Computed values

Q: What does DFT (PBE) give for BaCrSb₂ [I4/mmm] ([001] axis strained uniaxially by +0.75%)?
A: The average strain perpendicular to the loading direction is -0.231 %.